Q: What does r2SCAN+SOC give for In2Au3Sb5 [R3m]?
A: The density of states within about 0.2 eV of the Fermi energy is 0.572 states/eV per atom.

Q: What does PBEsol give for Y2AlInO6 [P21/c] (on the lattice of Sc2AlInO6)?
A: The theoretical lowest direct band-gap energy E_dir is 5.094 eV.

Task: estimate the PET-OMAD-S+D3(BJ) (machine-learned potential) result for BiSbS2Te [P2/m, #10] (remark: doubtful: the cell and its end members may not have kept one structure).
Answer: enthalpy of mixing ΔH_mix from the R-3m end members Bi2S2Te and Sb2S2Te -1.407 meV per atom

Q: What does rVV10 give for AuAl6Si2 [P-62m, #189] (remark: doubtful)?
A: The density of states within about 0.2 eV of the Fermi energy is 0.344 states/eV per atom.

Q: What does DD-RSH-CAM+SOC give for Cs2AgRhCl6 [P-3m1, #164] (-1% (10-10) biaxial strain)?
A: The theoretical lowest direct band-gap energy E_dir is 5.079 eV.

Q: What does WC give for MnAu [P4/mmm]?
A: The magnetic moment per atom is 0.00 Bohr magnetons per atom.

Task: estimate the PBEsol on HSE06 bands + spin-orbit coupling result for 2H-MoTe2 (+1% (0001) biaxial strain).
Answer: hole mobility μh at 300 K (averaged over directions) 94.76 cm2/V·s, average hole mobility in the strained plane at 300 K 114.0 cm2/V·s and μp normal to the strained plane at 300 K 56.37 cm2/V·s

Q: What does r²SCAN give for Ca2AlTaO6 [R-3, #148] (remark: without LO-TO splitting)?
A: The highest-frequency Γ mode without LO–TO splitting is 869 1/cm.

Q: What does r²SCAN give for CaCd4Zn2 [I4/mmm, #139]?
A: The density of states within about 0.2 eV of the Fermi energy is 0.284 states/eV per atom.

Task: estimate the r²SCAN result for Ba3Ti2O7 [Fmm2, #42] (uniaxial [010] strain of -1.5%).
Answer: frequency of the lowest Γ-point optical mode (negative values denote imaginary frequencies) 79.84 1/cm, average high-frequency dielectric constant 4.831 and long-wavelength index of refraction (isotropic average) 2.198

Task: estimate the PBEsol result for Ca2IrInN [P4/mmm, #123].
Answer: density of states within about 0.4 eV of the Fermi energy 0.458 states/eV per atom

Task: estimate the r2SCAN0 result for Mg3VO4 [P2/c].
Answer: theoretical band gap Eg 4.72 eV

Task: estimate the WC result for TiCrRu5Ir [Amm2].
Answer: density of states within about 0.2 eV of the Fermi energy 1.039 states/eV per atom

Q: What does PBEsol+SOC give for Mg9CdIn2 [P-3m1]?
A: The density of states within about 0.4 eV of the Fermi energy is 0.416 states/eV per atom.

Task: estimate the MACE-MPA-0 (machine-learned potential) result for CdZn4S4Te [R3m, #160].
Answer: compression modulus 54 GPa

Task: estimate the MACE-MPA-0 (machine-learned potential) result for LuH2S2Cl [P2_1/m, #11] (remark: doubtful: it relaxed to a cell whose proportions differ from the given one's by over 8%).
Answer: enthalpy of formation -1.20 eV per atom